{"formula": "cadmium telluride (CdTe)", "case": "substitutional P impurity at the Te site adjacent to a Te vacancy, defect charge +1, Cs point symmetry", "xc": "r2SCAN", "average distance between the defect P and its 4 neighbouring Cd atoms in a supercell of 64 lattice sites sampled at a single k-point [angstrom]": 2.500, "total magnetic moment (spin contribution) [μ_B]": 0}